* 2-atom Ir cluster on bare β-Mo2N(001), most stable isomer not lying flat on the surface: PBEsol shortest Ir-Ir distance within the cluster 2.24 Å, shortest distance to a surface Mo atom 2.59 Å, net Bader charge on the cluster -0.87 e, net Hirshfeld spin moment on the cluster 0.9 μB, adhesion energy against the free cluster frozen in this shape (positive if bound) 6.34 eV
* Ir_5 cluster on 1L-MoSe2, lowest-energy structure lying parallel to the surface: r2SCAN+rVV10 shortest Ir-Ir distance within the cluster 2.41 Å, shortest distance to a surface Se atom 2.29 Å, net Bader charge on the cluster -0.09 e, net Hirshfeld spin moment on the cluster 3.3 μB, adhesion energy against the free cluster frozen in this shape (positive if bound) 4.29 eV
* a 5-atom Ir cluster on bare rutile TiO2(110), lowest flat-lying form: r2SCAN+rVV10 (remark: depends on the slab's thickness) shortest Ir-Ir distance within the cluster 2.33 Å, shortest distance to a surface O atom 1.94 Å, net Bader charge on the cluster 0.72 e, net Hirshfeld spin moment on the cluster 2.8 μB, adhesion energy against the free cluster frozen in this shape (positive if bound) 6.98 eV
* 5-atom iridium nucleus on the clean α-Al2O3(0001) surface, lowest-energy structure lying parallel to the surface: r2SCAN+rVV10 (remark: the program warned about an electronic state; the flat form isn't level) shortest Ir-Ir distance within the cluster 2.37 Å, shortest distance to a surface O atom 2.12 Å, net Bader charge on the cluster -0.61 e, net Hirshfeld spin moment on the cluster 2.6 μB, adhesion energy against the free cluster frozen in this shape (positive if bound) 6.91 eV
* Ir2 cluster on Mo(110), lowest-energy structure lying parallel to the surface: r2SCAN+rVV10 shortest Ir-Ir distance within the cluster 2.77 Å, shortest distance to a surface Mo atom 2.41 Å, net Bader charge on the cluster -1.60 e, net Hirshfeld spin moment on the cluster 0.0 μB, adhesion energy against the free cluster frozen in this shape (positive if bound) 12.31 eV
* a 4-atom Ir cluster on bare MgO(100), lowest heaped or upright form: r2SCAN+rVV10 shortest Ir-Ir distance within the cluster 2.30 Å, shortest distance to a surface O atom 2.05 Å, net Bader charge on the cluster -0.51 e, net Hirshfeld spin moment on the cluster 2.0 μB, adhesion energy against the free cluster frozen in this shape (positive if bound) 3.86 eV
* adsorbed iridium cluster of 2 atoms on clean InP(110), putative global minimum, including any reaction with the surface: r2SCAN+rVV10 (remark: an atom lies within the surface; it reacts with the surface, and a lower structure may well be missing) shortest Ir-Ir distance within the cluster 2.78 Å, shortest distance to a surface P atom 2.23 Å, net Bader charge on the cluster -1.00 e, net Hirshfeld spin moment on the cluster 0.0 μB, adhesion energy against the free cluster frozen in this shape (positive if bound) 10.96 eV
* cluster of 6 iridium atoms on a silanized, (101)-oriented α-cristobalite SiO2 substrate with 2.4 trimethylsilyloxy and 2.4 OH groups per square nanometre, most stable isomer not lying flat on the surface: r2SCAN+rVV10 (remark: may include a change of the surface itself; an atom lies within the surface) shortest Ir-Ir distance within the cluster 2.30 Å, shortest distance to a surface H atom 1.76 Å, net Bader charge on the cluster 0.03 e, net Hirshfeld spin moment on the cluster 5.5 μB, adhesion energy against the free cluster frozen in this shape (positive if bound) 2.36 eV
* graphene-supported Ir_6 cluster, lowest-energy structure lying parallel to the surface: r2SCAN+rVV10 shortest Ir-Ir distance within the cluster 2.26 Å, shortest distance to a surface C atom 2.17 Å, net Bader charge on the cluster 0.43 e, net Hirshfeld spin moment on the cluster 0.0 μB, adhesion energy against the free cluster frozen in this shape (positive if bound) 1.61 eV
* Ir_2 cluster on an h-BN monolayer, lowest-energy structure lying parallel to the surface: r2SCAN+rVV10 shortest Ir-Ir distance within the cluster 2.31 Å, shortest distance to a surface N atom 2.15 Å, net Bader charge on the cluster -0.06 e, net Hirshfeld spin moment on the cluster 1.9 μB, adhesion energy against the free cluster frozen in this shape (positive if bound) 0.93 eV
* 2-atom Ir cluster on bare bixbyite In2O3(111), putative global minimum, including any reaction with the surface: r2SCAN+rVV10 (remark: it reacts with the surface, and a lower structure may well be missing) shortest Ir-Ir distance within the cluster 2.31 Å, shortest distance to a surface O atom 1.82 Å, net Bader charge on the cluster 0.07 e, net Hirshfeld spin moment on the cluster 0.0 μB, adhesion energy against the free cluster frozen in this shape (positive if bound) 6.05 eV
* a 3-atom Ir cluster on bare TaC(100), lowest flat-lying form: r2SCAN+rVV10 shortest Ir-Ir distance within the cluster 2.60 Å, shortest distance to a surface C atom 1.89 Å, net Bader charge on the cluster -1.47 e, net Hirshfeld spin moment on the cluster 0.0 μB, adhesion energy against the free cluster frozen in this shape (positive if bound) 13.04 eV
* 3-atom Ir cluster on bare Si0.5Ge0.5(100), with buckled dimers (p(2×2)), putative global minimum, including any reaction with the surface: r2SCAN+rVV10 (remark: an atom lies within the surface; it reacts with the surface, and a lower structure may well be missing) shortest Ir-Ir distance within the cluster 3.00 Å, shortest distance to a surface Si atom 2.22 Å, net Hirshfeld spin moment on the cluster 0.2 μB, adhesion energy against the free cluster frozen in this shape (positive if bound) 18.43 eV
* Ir6 cluster on Ag(111), most stable isomer not lying flat on the surface: r2SCAN+rVV10 shortest Ir-Ir distance within the cluster 2.34 Å, shortest distance to a surface Ag atom 2.70 Å, net Bader charge on the cluster -0.37 e, net Hirshfeld spin moment on the cluster 3.2 μB, adhesion energy against the free cluster frozen in this shape (positive if bound) 8.10 eV
* Ir_2 cluster on 1L-MoS2, most stable isomer not lying flat on the surface: r2SCAN+rVV10 shortest Ir-Ir distance within the cluster 2.30 Å, shortest distance to a surface S atom 2.29 Å, net Bader charge on the cluster 0.14 e, net Hirshfeld spin moment on the cluster 3.0 μB, adhesion energy against the free cluster frozen in this shape (positive if bound) 2.96 eV
* adsorbed iridium cluster of 4 atoms on clean NiAl(110), lowest-energy structure lying parallel to the surface: r2SCAN+rVV10 shortest Ir-Ir distance within the cluster 2.43 Å, shortest distance to a surface Al atom 2.44 Å, net Bader charge on the cluster -3.94 e, net Hirshfeld spin moment on the cluster 0.8 μB, adhesion energy against the free cluster frozen in this shape (positive if bound) 12.38 eV
* a 5-atom Ir cluster on bare RuO2(110), lowest heaped or upright form: PBEsol (remark: the slab's magnetism may be an artefact) shortest Ir-Ir distance within the cluster 2.38 Å, shortest distance to a surface O atom 1.93 Å, net Bader charge on the cluster 1.49 e, net Hirshfeld spin moment on the cluster 0.0 μB, adhesion energy against the free cluster frozen in this shape (positive if bound) 11.05 eV
* 3-atom Ir cluster on bare hexagonal La2O3(0001), putative global minimum, including any reaction with the surface: r2SCAN+rVV10 (remark: may include a change of the surface itself; it reacts with the surface, and a lower structure may well be missing) shortest Ir-Ir distance within the cluster 2.40 Å, shortest distance to a surface O atom 1.91 Å, net Bader charge on the cluster -0.38 e, net Hirshfeld spin moment on the cluster 0.8 μB, adhesion energy against the free cluster frozen in this shape (positive if bound) 6.05 eV
* Ir 6-atom cluster supported on TiN(111) with a complete O layer occupying the next layer of N sites, lowest-energy structure lying parallel to the surface: r2SCAN+rVV10 (remark: an idealized termination) shortest Ir-Ir distance within the cluster 2.42 Å, shortest distance to a surface O atom 1.99 Å, net Bader charge on the cluster 1.61 e, net Hirshfeld spin moment on the cluster 2.7 μB, adhesion energy against the free cluster frozen in this shape (positive if bound) 3.62 eV
* Ir3 cluster on Al(111), putative global minimum, including any reaction with the surface: r2SCAN+rVV10 (remark: may include a change of the surface itself; it reacts with the surface, and a lower structure may well be missing) shortest Ir-Ir distance within the cluster 3.18 Å, shortest distance to a surface Al atom 2.35 Å, net Hirshfeld spin moment on the cluster 0.0 μB, adhesion energy against the free cluster frozen in this shape (positive if bound) 23.00 eV
* a 3-atom Ir cluster on monolayer WS2, lowest flat-lying form: r2SCAN+rVV10 shortest Ir-Ir distance within the cluster 2.39 Å, shortest distance to a surface S atom 2.16 Å, net Bader charge on the cluster 0.19 e, net Hirshfeld spin moment on the cluster 0.9 μB, adhesion energy against the free cluster frozen in this shape (positive if bound) 3.56 eV
* a 2-atom Ir cluster on Si(111), with one CH3 on each top Si atom, lowest heaped or upright form: r2SCAN+rVV10 shortest Ir-Ir distance within the cluster 2.22 Å, shortest distance to a surface H atom 2.10 Å, net Bader charge on the cluster -0.06 e, net Hirshfeld spin moment on the cluster 3.8 μB, adhesion energy against the free cluster frozen in this shape (positive if bound) 0.88 eV
* Ir2 cluster on W(110), lowest-energy structure lying parallel to the surface: r2SCAN+rVV10 shortest Ir-Ir distance within the cluster 2.83 Å, shortest distance to a surface W atom 2.43 Å, net Bader charge on the cluster -1.66 e, net Hirshfeld spin moment on the cluster 0.0 μB, adhesion energy against the free cluster frozen in this shape (positive if bound) 13.13 eV
* Ir_6 on ML 1T-PtSe2, most stable isomer not lying flat on the surface: r2SCAN+rVV10 shortest Ir-Ir distance within the cluster 2.44 Å, shortest distance to a surface Se atom 2.36 Å, net Bader charge on the cluster 0.19 e, net Hirshfeld spin moment on the cluster 0.8 μB, adhesion energy against the free cluster frozen in this shape (positive if bound) 8.09 eV